DFT results

MgPdBr<sub>6</sub> (Pnn2) by r2SCAN+rVV10 (remark: no self-trapped carrier was found) -> E<sub>ST</sub>(h⁺) 0.00 eV